First-principles data

- TiSi5C6 [#156]: r2SCAN energy of formation -0.3 eV per atom